[CCSD(T)//ωB97X-D3(BJ)] the gas-phase dissociative ionization e⁻ + IrO2H2 → Ir(O)H2 + O⁺ + 2 e⁻ (remark: not checked against measurements; some of this molecule's thresholds have a large triples correction): minimum energy thermochemically required for the reaction at 0 K = 18.39 eV
[ωB97M-V//ωB97X-D3(BJ)] the gas-phase dissociative ionization e⁻ + InHMe2 → InMe2 + H⁺ + 2 e⁻ (remark: not checked against measurements): minimum energy thermochemically required for the reaction at 0 K = 16.50 eV
[ωB97M-V//ωB97X-D3(BJ)] dissociative electron attachment to gas-phase CCl4 yielding Cl⁻ and CCl3 (remark: not checked against measurements): minimum energy thermochemically required for the reaction at 0 K = -0.66 eV
[r2SCAN-D4//ωB97X-D3(BJ)] gas-phase dissociative ionization e⁻ + BMe(OtBu) → B(OtBu) + CH3⁺ + 2 e⁻ (remark: not checked against measurements): minimum energy thermochemically required for the reaction at 0 K = 12.65 eV
[CCSD(T)//ωB97X-D3(BJ)] gas-phase dissociative ionization e⁻ + HMe-amd → CH3NHC(CH3)NCH2 + H⁺ + 2 e⁻, parent molecule: N,N'-dimethylacetamidine: minimum energy thermochemically required for the reaction at 0 K = 17.32 eV
[B2GP-PLYP-D3(BJ)//ωB97X-D3(BJ)] dissociative electron attachment to gas-phase P(SH)2 forming SH⁻ and P(SH) (remark: not checked against measurements; a ground state's spin is unsure): minimum energy thermochemically required for the reaction at 0 K = 0.52 eV
[CCSD(T)//ωB97X-D3(BJ)] gas-phase dissociative electron attachment e⁻ + InMeI → InMe⁻ + I (remark: not checked against measurements): minimum energy thermochemically required for the reaction at 0 K = 1.40 eV
[ωB97M-V//ωB97X-D3(BJ)] gas-phase dissociative ionization e⁻ + phenol → C6H5O⁺ (SMILES Oc1[c]cccc1) + H + 2 e⁻: minimum energy thermochemically required for the reaction at 0 K = 13.24 eV
[r2SCAN-D4//ωB97X-D3(BJ)] reaction CuHF(g) + e⁻ → CuF⁺(g) + H⁻(g) + e⁻ (remark: not checked against measurements): minimum energy thermochemically required for the reaction at 0 K = 11.72 eV
[PBE0-D3(BJ)//ωB97X-D3(BJ)] dissociative ionization of gaseous AlBrI into AlBr + I⁺ + 2 e⁻ by electron impact (remark: not checked against measurements): minimum energy thermochemically required for the reaction at 0 K = 12.14 eV
[PBE0-D3(BJ)//ωB97X-D3(BJ)] the gas-phase dissociative ionization e⁻ + CF2I2 → CF2I + I⁺ + 2 e⁻: minimum energy thermochemically required for the reaction at 0 K = 12.31 eV
[CCSD(T)//ωB97X-D3(BJ)] the gas-phase dissociative ionization e⁻ + SbH2(SMe) → SbH2⁺ + SMe + 2 e⁻ (remark: not checked against measurements): minimum energy thermochemically required for the reaction at 0 K = 10.93 eV
[PBE0-D3(BJ)//ωB97X-D3(BJ)] the gas-phase dissociative electron attachment e⁻ + HfCl3(NHMe) → HfCl3 + NHMe⁻ (remark: not checked against measurements): minimum energy thermochemically required for the reaction at 0 K = 4.03 eV
[B2GP-PLYP-D3(BJ)//ωB97X-D3(BJ)] the gas-phase dissociative electron attachment e⁻ + HOCl → OH + Cl⁻ (remark: not checked against measurements): minimum energy thermochemically required for the reaction at 0 K = -1.31 eV
[CCSD(T)//ωB97X-D3(BJ)] dissociative ionization of gaseous GeH2F into GeHF + H⁺ + 2 e⁻ by electron impact (remark: not checked against measurements): minimum energy thermochemically required for the reaction at 0 K = 15.44 eV
[B2GP-PLYP-D3(BJ)//ωB97X-D3(BJ)] gas-phase ion-pair formation e⁻ + GeMe3(CH2tBu) → GeMe3⁻ + CH2tBu⁺ (rearranged) + e⁻ (remark: not checked against measurements): minimum energy thermochemically required for the reaction at 0 K = 8.60 eV
[ωB97M-V//ωB97X-D3(BJ)] gas-phase ion-pair formation e⁻ + HiPr-amd → (CH3)2CHNHC(CH3)NC(CH3)2⁺ + H⁻ + e⁻, parent molecule: N,N'-diisopropylacetamidine (remark: not checked against measurements): minimum energy thermochemically required for the reaction at 0 K = 7.68 eV
[ωB97M-V//ωB97X-D3(BJ)] the gas-phase dissociative electron attachment e⁻ + ReO2(NMe2) → ReO(NMe2) + O⁻ (remark: not checked against measurements): minimum energy thermochemically required for the reaction at 0 K = 5.64 eV
[B2GP-PLYP-D3(BJ)//ωB97X-D3(BJ)] gas-phase dissociative ionization e⁻ + HfH(iPr)3 → HfH(iPr)2 + iPr⁺ + 2 e⁻ (remark: not checked against measurements): minimum energy thermochemically required for the reaction at 0 K = 10.58 eV
[CCSD(T)//ωB97X-D3(BJ)] reaction MoF3Cl(g) + e⁻ → MoF2Cl⁺(g) + F⁻(g) + e⁻ (remark: not checked against measurements): minimum energy thermochemically required for the reaction at 0 K = 10.42 eV
[r2SCAN-D4//ωB97X-D3(BJ)] gas-phase dissociative ionization e⁻ + GaH3(PMe3) → GaH2(PMe3) + H⁺ + 2 e⁻ (remark: not checked against measurements): minimum energy thermochemically required for the reaction at 0 K = 16.93 eV
[r2SCAN-D4//ωB97X-D3(BJ)] the gas-phase dissociative electron attachment e⁻ + guan → (CH3)2CHNC(N(CH3)2)NC(CH3)2⁻ + H, parent molecule: the neutral radical of the N,N'-diisopropyl-2-dimethylamidoguanidinato ligand (remark: not checked against measurements): minimum energy thermochemically required for the reaction at 0 K = 1.34 eV
[B2GP-PLYP-D3(BJ)//ωB97X-D3(BJ)] reaction CoFCl(g) + e⁻ → CoCl⁻(g) + F(g) (remark: not checked against measurements): minimum energy thermochemically required for the reaction at 0 K = 3.78 eV
[B2GP-PLYP-D3(BJ)//ωB97X-D3(BJ)] reaction WClBr3(g) + e⁻ → WClBr2⁻(g) + Br(g) (remark: not checked against measurements): minimum energy thermochemically required for the reaction at 0 K = 1.54 eV
[PBE0-D3(BJ)//ωB97X-D3(BJ)] the gas-phase dissociative ionization e⁻ + BH2(SMe) → BH2⁺ + SMe + 2 e⁻ (remark: not checked against measurements): minimum energy thermochemically required for the reaction at 0 K = 13.15 eV
[CCSD(T)//ωB97X-D3(BJ)] the gas-phase ion-pair formation e⁻ + Ga(OEt) → Ga⁺ + OEt⁻ + e⁻ (remark: not checked against measurements): minimum energy thermochemically required for the reaction at 0 K = 8.46 eV
[ωB97M-V//ωB97X-D3(BJ)] the gas-phase ion-pair formation e⁻ + BMe2(NEtMe) → BMe(NEtMe)⁺ + CH3⁻ + e⁻ (remark: not checked against measurements): minimum energy thermochemically required for the reaction at 0 K = 9.76 eV
[PBE0-D3(BJ)//ωB97X-D3(BJ)] the gas-phase dissociative ionization e⁻ + IF5 → IF4⁺ + F + 2 e⁻ (remark: not checked against measurements): minimum energy thermochemically required for the reaction at 0 K = 13.39 eV
[B2GP-PLYP-D3(BJ)//ωB97X-D3(BJ)] gas-phase ion-pair formation e⁻ + ZrCl4(SMe2) → ZrCl4⁻ + Me2S⁺ + e⁻ (remark: not checked against measurements): minimum energy thermochemically required for the reaction at 0 K = 7.87 eV
[r2SCAN-D4//ωB97X-D3(BJ)] the gas-phase ion-pair formation e⁻ + V(NMe2)4 → V(NMe2)3⁺ + NMe2⁻ + e⁻ (remark: not checked against measurements): minimum energy thermochemically required for the reaction at 0 K = 8.23 eV
[CCSD(T)//ωB97X-D3(BJ)] dissociative (e,2e) ionization of gas-phase FeO(OH) to OH⁺ and neutral FeO (remark: not checked against measurements; some of this molecule's thresholds have a large triples correction; a ground state's spin is unsure): minimum energy thermochemically required for the reaction at 0 K = 17.04 eV
[r2SCAN-D4//ωB97X-D3(BJ)] the gas-phase dissociative ionization e⁻ + CHCl → CCl + H⁺ + 2 e⁻ (remark: a ground state's spin is unsure): minimum energy thermochemically required for the reaction at 0 K = 16.96 eV